formula; symmetry; case; theory; remark; result; measured
Ba2TeS5; Cmm2; -; DFT-PBEsol; -; "directionally averaged hole effective mass (harmonic mean) 0.726 m0; polycrystalline shear modulus in the Voigt-Reuss-Hill approximation 28.54 GPa; Young's modulus E in the Hill approximation 69.47 GPa; highest Gamma-point phonon wavenumber of the calculated cell 428.4 cm-1; Poisson's ratio (Voigt–Reuss–Hill average) 0.217; longitudinal wave velocity of the polycrystalline aggregate 4.085 km/s"; -
(0 1 0) Bi3SbS2Te4 surface; Cm, No. 8; 6.3 Å thick; DFT (LDA); -; electron affinity χ 4.55 eV; -
InGaPSb; R3m, No. 160; neutral indium vacancy defect, relative to the pure elements, supercell of 28 atoms; revPBE; doubtful: it includes the strain energy of another functional's geometry; ΔE_f 0.38 eV; -
VN; -; (11-20) slab, roughly 8 Å in thickness, outermost V sites occupied by W; DFT-PBEsol; doubtful; density of states N(E) averaged over approximately E_F ± 0.2 eV 0.440 states/eV per atom; -
(10-11) TiO2 surface; P3_221, No. 154; 7.8 Å thick; DFT-PBEsol; -; electron affinity χ 4.46 eV; TiO2 (phase not stated): electron affinity 4.1 eV
Sr4AlTaO8; C2/m, No. 12; nitrogen at the oxygen position (next to 1 Ta), dopant: N, 12.5%; DFT-PBE; -; net spin magnetization integrated over the cell 1 Bohr magnetons; -
Al2NP; R-3m, No. 166; selenium at the phosphorus position, 1/7 substitution; optB88-vdW; -; density of states N(E) averaged over approximately E_F ± 0.4 eV 0.189 states/eV per atom; -
(1 0 0) orthorhombic perovskite CaMnO3 surface; -; 5.4 Å thick; DFT-r2SCAN; "not the ground state; doubtful: it includes the strain energy of another functional's geometry"; surface energy 1.17 J m-2; -
(1 1 0) Ti3Pd5 surface; P4/mmm, No. 123; 7.0 Å thick; DFT-PBE; -; "mean nearest-neighbour (NN) spacing 2.611 Å; slab thickness between the outermost nuclei 4.580 Å; min. internuclear distance 2.569 Å"; -
(1 0 0) HfTiN2 surface; P4/nmm, No. 129; 4.7 Å thick; DFT-PBEsol; doubtful: it includes the strain energy of another functional's geometry; surface energy 3.14 J m-2; -
TaMoSSe3; P3m1, No. 156; -; r2SCAN+D3(BJ); -; formation energy from the elements -0.92 eV atom⁻¹; -
Ta2WMoS8; Cm; -; DFT-HSE06; -; calculated E_g 0.00 eV; -
SnSiSe4; P2_1/c, No. 14; -; MACE-MPA-0 (machine-learned potential); -; B_0 40 GPa; -
(1 1 1) alpha-Sn surface; -; H-terminated 3.8 Å slab; DFT-PBEsol; -; E_vac − E_VBM 4.92 eV; -
IrRhPt2O8; Pmmm, No. 47; -; revPBE; doubtful: it includes the strain energy of another functional's geometry; enthalpy of mixing ΔH_mix from the Pmmm end members RhPtO4 and IrPtO4 -9.461 meV atom⁻¹; -
B20 CoSi; P2_13, No. 198; palladium at the cobalt position, 1/16 substitution; MACE-MPA-0 (machine-learned potential); -; substitution energy E_sub 0.84 eV; -
Al4P2AsSb; P-42m, No. 111; neutral arsenic vacancy defect, relative to the pure elements, supercell of 32 atoms; PBE+D3(BJ); doubtful: it includes the strain energy of another functional's geometry; ΔE_f 3.36 eV; -
CsNaH2O2; Pm, No. 6; neutral oxygen vacancy defect (6-fold site), relative to the pure elements, supercell of 48 atoms; DFT-PBEsol; doubtful: it includes the strain energy of another functional's geometry; ΔE_f 3.66 eV; -
Pb6S5Se; P2/m, No. 10; neutral selenium on the sulfur site (site 3 of 3), relative to the pure elements, supercell of 24 atoms; DFT-r2SCAN; -; ΔE_f 0.00 eV; -
Sc2F3Br3; R3, No. 146; -; PBE0+D3(BJ); -; calculated E_g 5.21 eV; -
(11-20) SrGe2 surface; P-3m1, No. 164; 10.3 Å thick; DFT-r2SCAN; -; surface energy 0.64 J m-2; -
CsGeBr2I; Pm, No. 6; neutral iodine vacancy defect, relative to the pure elements, supercell of 30 atoms; DFT-PBEsol; -; ΔE_f 2.36 eV; -
HfZrH4; Imma, No. 74; niobium at the zirconium position (site 2 of 2), 1/4 substitution; DFT-PBE; doubtful: it includes the strain energy of another functional's geometry; substitution energy E_sub 1.26 eV; -
(1 1 0) CdIn surface; P4/nmm, No. 129; 4.5 Å thick; DFT-PBEsol; -; "mean nearest-neighbour (NN) spacing 3.088 Å; slab thickness between the outermost nuclei 2.696 Å; min. internuclear distance 3.023 Å"; -
Ge2SnN4; Pm; -; PBE+D3(BJ); doubtful; directionally averaged hole effective mass (harmonic mean) 3.200 m0; -
ZnCdSn2O6; R3; -; DFT-PBE; -; atomic volume 12.7 Å³/atom; -
MnAl2O4 spinel; Fd-3m, No. 227; neutral aluminum on the manganese site, 28 atoms per supercell; DFT-r2SCAN; doubtful: the moment doesn't fit the electron count, so bands are partly filled on this k-mesh; "net spin magnetization integrated over the cell 4.989 Bohr magnetons; largest on-site spin moment 4.394 Bohr magnetons"; -
NiTe2; Pa-3, No. 205; chromium at the nickel position, 1/8 substitution; DFT-PBE; doubtful: the moment doesn't fit the electron count, so bands are partly filled on this k-mesh; "net spin magnetization integrated over the cell 3.618 Bohr magnetons; largest on-site spin moment 3.283 Bohr magnetons"; -
MoS2; -; Fe substituting for Mo in a sheet, 1 in 12; DFT-PBE; doubtful; net spin magnetization integrated over the cell 2 Bohr magnetons; -
(0 0 1) NiCu surface; P4/nmm, No. 129; 21.1 Å thick; DFT-PBEsol; -; "density of states at the Fermi level 1.302 states/eV per atom; spin polarization P close to the Fermi level -66.54 %; largest on-site spin moment 0.434 Bohr magnetons"; -
(1 0 0) rutile GeO2 surface; -; 8.8 Å thick; DFT-PBE; doubtful: it includes the strain energy of another functional's geometry; surface energy 0.76 J m-2; -
Ga3Al2As4Sb; Cm, No. 8; germanium at the gallium position (site 3 of 3), 1/9 substitution; DFT-PBEsol; -; "length of lattice vector a 7.135 Å; b 4.115 Å; c-axis lattice parameter 16.77 Å; average distance from the impurity site to the 4 nearest atoms 2.520 Å; ΔV_atom/V_atom 0.656 %"; -